Task: estimate the HSE06 on r²SCAN geometries result for an O atom (of a hydroxyl; neighbours Zn at 1.99 Å (which has 4 O), Zn at 2.00 Å (4 O), Zn at 2.15 Å (4 O); H at 0.987 Å; 0.99 Å from the defect) at interstitial H (charge +1; as a hydroxyl; nearest metals Zn at 2.3 Å, Zn at 2.5 Å, Zn at 2.5 Å, In at 2.6 Å and Zn at 2.7 Å) in a-InZnO (In:Zn = 1:2) (remark: such values missed their lab check; a learned potential made the glass; the sign means little, as η is near 1).
Answer: quadrupole coupling C_Q of ¹⁷O 4.54 MHz and field-gradient asymmetry η 0.99

Task: estimate the LAK on r²SCAN geometries result for an O atom (bonded to 1 In and 3 Zn; 3.11 Å from the defect) at interstitial H (charge +1; as a hydroxyl; nearest metals Zn at 2.4 Å, Zn at 2.4 Å, Zn at 2.6 Å, Zn at 2.6 Å and In at 2.6 Å) in a-InZnO (In:Zn = 1:3) (remark: such values missed their lab check; a learned potential made the glass).
Answer: quadrupole coupling C_Q of ¹⁷O -1.67 MHz

Task: estimate the LAK on r²SCAN geometries result for an O atom (bonded to 3 In and 1 Ga; 3.55 Å from the defect) at interstitial H (charge -1; as a hydroxyl; nearest metals Ga at 2.4 Å, In at 2.6 Å, Ga at 2.8 Å, In at 3.0 Å and In at 3.1 Å) in amorphous In-Ga oxide (In:Ga = 2:1) (remark: such values missed their lab check; a learned potential made the glass; metals trap two of the electrons, and in HSE06 such forms are almost never as stable as charge +1).
Answer: quadrupole coupling C_Q of ¹⁷O -2.01 MHz

Q: What does HSE06 on r²SCAN geometries give for an O atom (bonded to 2 In and 1 Ga; 3.16 Å from the defect) at an O vacancy (charge +2; the missing O was bonded to 1 In and 2 Ga; nearest metals Ga at 1.7 Å, In at 2.4 Å, Ga at 2.9 Å, Ga at 3.0 Å and In at 3.4 Å) in amorphous InGaZnO_x (In/Ga/Zn molar ratio 3/2/1) (remark: such values missed their lab check; a learned potential made the glass; includes a lasting rearrangement of the glass)?
A: The quadrupole coupling C_Q of ¹⁷O is 4.85 MHz.

Q: What does r2SCAN give for an O atom (of a hydroxyl; neighbours Zn at 2.06 Å (which has 4 O), In at 2.17 Å (6 O), In at 2.36 Å (4 O); H at 0.993 Å; 0.99 Å from the defect) at interstitial H (charge -1; as a hydroxyl; nearest metals In at 2.6 Å, Zn at 2.6 Å, Zn at 2.6 Å, In at 2.7 Å and In at 2.8 Å) in amorphous InGaZnO_x (In/Ga/Zn molar ratio 2/1/2) (remark: such values missed their lab check; a learned potential made the glass; it may ionize in a larger cell; metals trap two of the electrons, and in HSE06 such forms are almost never as stable as charge +1)?
A: The quadrupole coupling C_Q of ¹⁷O is -4.60 MHz and the field-gradient asymmetry η is 0.66.

Task: estimate the LAK on r²SCAN geometries result for an O atom (of a hydroxyl; neighbours Zn at 1.99 Å (which has 5 O), Zn at 2.03 Å (4 O), In at 2.57 Å (4 O); H at 0.994 Å; 0.99 Å from the defect) at interstitial H (charge -1; as a hydroxyl; nearest metals Zn at 2.4 Å, Zn at 2.4 Å, Zn at 2.7 Å, Zn at 2.7 Å and Zn at 3.0 Å) in a-InZnO (In:Zn = 1:5) (remark: such values missed their lab check; a learned potential made the glass; it may ionize in a larger cell; metals trap two of the electrons, and in HSE06 such forms are almost never as stable as charge +1; includes a lasting rearrangement of the glass; the sign means little, as η is near 1).
Answer: quadrupole coupling C_Q of ¹⁷O -4.21 MHz and field-gradient asymmetry η 0.82

Q: What does HSE06 on r²SCAN geometries give for an O atom (bonded to 2 In and 2 Zn; 3.61 Å from the defect) at an O vacancy with one H 4.0 Å away (charge +1; as H on metal; the missing O was bonded to 1 In and 2 Zn; the metals nearest to the vacant site are Zn at 1.8 Å, In at 2.2 Å, Zn at 2.3 Å, In at 2.8 Å and Ga at 3.1 Å) in amorphous InGaZnO4 (cooled at 270 K/ps) (remark: such values missed their lab check; a learned potential made the glass; includes a lasting rearrangement of the glass; the sign means little, as η is near 1)?
A: The quadrupole coupling C_Q of ¹⁷O is 4.28 MHz.

Q: What does LAK on r²SCAN geometries give for an O atom (bonded to 4 Zn; 3.06 Å from the defect) at interstitial H (charge +1; as a hydroxyl; nearest metals Ga at 2.4 Å, Zn at 2.5 Å, Zn at 2.5 Å, Zn at 2.7 Å and Zn at 2.7 Å) in a-GaZnO (Ga:Zn = 1:2) (remark: such values missed their lab check; a learned potential made the glass; includes a lasting rearrangement of the glass)?
A: The quadrupole coupling C_Q of ¹⁷O is -1.52 MHz.

Q: What does HSE06 on r²SCAN geometries give for an O atom (bonded to 1 In and 2 Ga; 2.91 Å from the defect) (the higher in coupling of 2 such) at an O vacancy (charge +2; the missing O was bonded to 1 In and 2 Ga; nearest metals In at 1.9 Å, Ga at 2.0 Å, Ga at 2.6 Å, Ga at 2.7 Å and In at 3.3 Å) in a-InGaO (In:Ga = 1:5) (remark: such values missed their lab check; a learned potential made the glass; includes a lasting rearrangement of the glass)?
A: The quadrupole coupling C_Q of ¹⁷O is 5.37 MHz.

Q: What does HSE06 on r²SCAN geometries give for an O atom (bonded to 3 Ga; 2.46 Å from the defect) at interstitial H (charge -1; as a hydroxyl; nearest metals Ga at 2.4 Å, Ga at 2.6 Å, Ga at 2.8 Å, Ga at 2.9 Å and Ga at 3.1 Å) in amorphous Ga-Zn oxide (Ga:Zn = 2:1) (remark: such values missed their lab check; a learned potential made the glass; metals trap two of the electrons)?
A: The quadrupole coupling C_Q of ¹⁷O is 4.33 MHz.

Task: estimate the r2SCAN result for an O atom (bonded to 4 In; 2.28 Å from the defect) at an O vacancy (charge +2; the missing O was bonded to 4 In; nearest metals In at 2.1 Å, In at 2.3 Å, In at 2.5 Å, In at 2.6 Å and In at 3.3 Å) in a-InZnO (In:Zn = 2:1) (remark: such values missed their lab check; a learned potential made the glass).
Answer: quadrupole coupling C_Q of ¹⁷O 2.83 MHz and field-gradient asymmetry η 0.24

Q: What does HSE06 on r²SCAN geometries give for an O atom (neighbours Ga at 1.84 Å (which has 4 O), Zn at 1.99 Å (4 O), In at 2.11 Å (6 O); 2.58 Å from the defect) at an O vacancy (charge 0; the missing O was bonded to 2 Ga and 1 Zn; nearest metals Ga at 1.5 Å, Ga at 1.6 Å, Zn at 2.2 Å, Zn at 3.6 Å and Zn at 3.6 Å) in amorphous InGaZnO_x (In/Ga/Zn molar ratio 1/4/1) (remark: such values missed their lab check; a learned potential made the glass)?
A: The quadrupole coupling C_Q of ¹⁷O is 5.02 MHz and the field-gradient asymmetry η is 0.89.

Q: What does HSE06 on r²SCAN geometries give for an O atom (bonded to 2 In and 2 Zn; 2.97 Å from the defect) at an O vacancy (charge 0; the missing O was bonded to 3 In and 2 Zn; nearest metals In at 1.5 Å, In at 2.3 Å, In at 2.4 Å, Zn at 2.4 Å and Zn at 2.5 Å) in amorphous InGaZnO_x (In/Ga/Zn molar ratio 4/1/1) (remark: such values missed their lab check; a learned potential made the glass)?
A: The quadrupole coupling C_Q of ¹⁷O is -1.79 MHz.

Q: What does HSE06 on r²SCAN geometries give for an O atom (bonded to 1 In, 1 Ga and 1 Zn; 3.86 Å from the defect) at interstitial H (charge -1; as H on metal; nearest metals Zn at 1.6 Å, Ga at 1.7 Å, Ga at 3.2 Å, Ga at 3.5 Å and Zn at 3.6 Å) in amorphous InGaZnO_x (In/Ga/Zn molar ratio 2/3/1) (remark: such values missed their lab check; a learned potential made the glass; usually not the lowest form at this charge)?
A: The quadrupole coupling C_Q of ¹⁷O is 5.45 MHz.

Q: What does HSE06 on r²SCAN geometries give for an O atom (bonded to 2 In and 1 Ga; 2.73 Å from the defect) at an O vacancy with one H 2.3 Å away (charge -1; as H on metal; the missing O was bonded to 3 In; the metals nearest to the vacant site are In at 1.5 Å, In at 1.9 Å, In at 2.3 Å, In at 3.1 Å and In at 3.5 Å) in amorphous InGaZnO_x (In/Ga/Zn molar ratio 10/1/1) (remark: such values missed their lab check; a learned potential made the glass; it may ionize in a larger cell; metals trap two of the electrons, and in HSE06 such forms are almost never as stable as charge +1)?
A: The quadrupole coupling C_Q of ¹⁷O is 4.20 MHz.

Task: estimate the LAK on r²SCAN geometries result for an O atom (bonded to 1 In and 2 Ga; 2.81 Å from the defect) at an O vacancy holding two H (charge +2; as one H on metal and a hydroxyl; the missing O was bonded to 3 Ga; nearest metals Ga at 2.0 Å, Ga at 2.1 Å, Ga at 2.3 Å, Ga at 2.8 Å and Ga at 3.1 Å) in amorphous In-Ga oxide (In:Ga = 1:2) (remark: such values missed their lab check; a learned potential made the glass).
Answer: quadrupole coupling C_Q of ¹⁷O 5.58 MHz

Task: estimate the r2SCAN result for an O atom (bonded to 3 Ga; 2.56 Å from the defect) at an O vacancy (charge +2; the missing O was bonded to 3 Ga; nearest metals Ga at 2.4 Å, Ga at 2.7 Å, Ga at 2.8 Å, Ga at 3.0 Å and Ga at 3.0 Å) in amorphous Ga<sub>2</sub>O<sub>3</sub> (remark: such values missed their lab check; a learned potential made the glass).
Answer: quadrupole coupling C_Q of ¹⁷O 3.53 MHz and field-gradient asymmetry η 0.06

Task: estimate the r2SCAN result for an O atom (bonded to 3 In; 3.28 Å from the defect) at an O vacancy (charge 0; the missing O was bonded to 2 In and 1 Ga; nearest metals In at 1.6 Å, Ga at 1.7 Å, In at 2.2 Å, In at 3.1 Å and Zn at 3.5 Å) in amorphous InGaZnO_x (In/Ga/Zn molar ratio 3/1/1) (remark: such values missed their lab check; a learned potential made the glass).
Answer: quadrupole coupling C_Q of ¹⁷O 4.21 MHz and field-gradient asymmetry η 0.60

Q: What does HSE06 on r²SCAN geometries give for an O atom (bonded to 3 In and 1 Zn; 3.48 Å from the defect) at interstitial H (charge -1; as a hydroxyl; nearest metals In at 2.5 Å, In at 2.5 Å, In at 2.7 Å, Zn at 2.8 Å and In at 2.9 Å) in a-InZnO (In:Zn = 1:1) (remark: such values missed their lab check; a learned potential made the glass; it may ionize in a larger cell; metals trap two of the electrons, and in HSE06 such forms are almost never as stable as charge +1)?
A: The quadrupole coupling C_Q of ¹⁷O is -1.90 MHz.

Q: What does LAK on r²SCAN geometries give for an O atom (bonded to 1 Ga and 2 Zn; 3.37 Å from the defect) at an O vacancy (charge +2; the missing O was bonded to 1 Ga and 2 Zn; nearest metals Zn at 2.2 Å, Zn at 2.3 Å, Ga at 2.7 Å, Ga at 3.1 Å and Zn at 3.3 Å) in a-GaZnO (Ga:Zn = 1:5) (remark: such values missed their lab check; a learned potential made the glass; includes a lasting rearrangement of the glass)?
A: The quadrupole coupling C_Q of ¹⁷O is 4.64 MHz.

Task: estimate the r2SCAN result for an O atom (bonded to 1 In and 2 Ga; 2.87 Å from the defect) at an O vacancy with one H 2.1 Å away (charge -1; as H on metal; the missing O was bonded to 2 Ga and 1 Zn; the metals nearest to the vacant site are Ga at 1.6 Å, Zn at 1.9 Å, Ga at 1.9 Å, Ga at 2.7 Å and Zn at 3.4 Å) in amorphous InGaZnO_x (In/Ga/Zn molar ratio 2/1/1) (remark: such values missed their lab check; a learned potential made the glass; it may ionize in a larger cell; metals trap two of the electrons, and in HSE06 such forms are almost never as stable as charge +1).
Answer: quadrupole coupling C_Q of ¹⁷O 4.85 MHz and field-gradient asymmetry η 0.66

Q: What does HSE06 on r²SCAN geometries give for an O atom (bonded to 2 In and 1 Ga; 2.76 Å from the defect) at interstitial H (charge -1; as a hydroxyl; nearest metals Ga at 2.3 Å, Ga at 2.6 Å, In at 2.6 Å, Ga at 2.7 Å and In at 2.7 Å) in amorphous In-Ga oxide (In:Ga = 1:1) (remark: such values missed their lab check; a learned potential made the glass; metals trap two of the electrons, and in HSE06 such forms are almost never as stable as charge +1; includes a lasting rearrangement of the glass)?
A: The quadrupole coupling C_Q of ¹⁷O is 6.14 MHz.

Task: estimate the LAK on r²SCAN geometries result for an O atom (bonded to 3 In and 1 Ga; 3.06 Å from the defect) at an O vacancy with one H 2.1 Å away (charge -1; as H on metal; the missing O was bonded to 2 In and 2 Zn; the metals nearest to the vacant site are In at 1.4 Å, Zn at 2.2 Å, Zn at 2.6 Å, Zn at 2.7 Å and In at 2.7 Å) in amorphous InGaZnO_x (In/Ga/Zn molar ratio 5/1/6) (remark: such values missed their lab check; a learned potential made the glass; the structure isn't a minimum in HSE06; it may ionize in a larger cell; metals trap two of the electrons, and in HSE06 such forms are almost never as stable as charge +1).
Answer: quadrupole coupling C_Q of ¹⁷O 2.10 MHz

Q: What does LAK on r²SCAN geometries give for an O atom (bonded to 1 Ga and 2 Zn; 3.07 Å from the defect) at interstitial H (charge -1; as H on metal; nearest metals Zn at 1.6 Å, Zn at 1.7 Å, Zn at 2.8 Å, Zn at 2.8 Å and Ga at 2.9 Å) in amorphous In-Ga-Zn oxide (In:Ga:Zn = 1:3:6) (remark: such values missed their lab check; a learned potential made the glass; usually not the lowest form at this charge; includes a lasting rearrangement of the glass)?
A: The quadrupole coupling C_Q of ¹⁷O is 4.27 MHz.

Q: What does LAK on r²SCAN geometries give for an O atom (bonded to 3 Ga at 1.82 to 1.97 Å) in a-GaZnO (Ga:Zn = 5:1) (defect-free, quenched sample 7) (remark: such values missed their lab check; a learned potential made the glass)?
A: The quadrupole coupling C_Q of ¹⁷O is 5.39 MHz.

Q: What does LAK on r²SCAN geometries give for an O atom (bonded to 3 In and 1 Zn at 2.02 to 2.21 Å) in a-InZnO (In:Zn = 5:1) (defect-free, quenched sample 7) (remark: such values missed their lab check; a learned potential made the glass)?
A: The quadrupole coupling C_Q of ¹⁷O is 1.78 MHz.

Task: estimate the LAK on r²SCAN geometries result for an O atom (bonded to 2 Ga and 1 Zn; 3.18 Å from the defect) at an O vacancy (charge 0; the missing O was bonded to 2 Ga and 1 Zn; nearest metals Ga at 1.7 Å, Zn at 1.9 Å, Ga at 2.9 Å, Ga at 3.0 Å and Ga at 3.6 Å) in a-GaZnO (Ga:Zn = 1:1) (remark: such values missed their lab check; a learned potential made the glass; includes a lasting rearrangement of the glass).
Answer: quadrupole coupling C_Q of ¹⁷O 4.18 MHz